Formula, System, Theory, Remark, Polarization estimated from nominal ionic charges [μC/cm2]
"Al-substituted rutile TiO2 (8-f.u. supercell, 2 Al_Ti, 1 oxygen vacancy)", "(100) epilayer commensurately strained on RuO2, most stable atomic arrangement identified, sp. gr. P1, crystallographic axes of ideal rutile", r2SCAN+rVV10, "not checked against measurements; functionals give different space groups; the cell is polar, so this may be a frozen ferroelectric's response; undoped rutile TiO2 comes out much too soft; includes local shifts around the defects", 17.8